Q: What does rev-vdW-DF2 give for P(CH₃)₂ on the (001) face of Al/Cu-terminated η2-CuAl in the b < c < a setting?
A: The shortest P–Al bond length between adsorbate and surface is 2.45 Å, the r(C–H) within the adsorbate is 1.10 Å and the r(C–P) within the adsorbate is 1.85 Å.